First-principles data

RhPt (P4/mmm)
functional: PBEsol
remark: doubtful
mixing energy relative to Pt and Rh in the Fm-3m structure: -14.96 meV per atom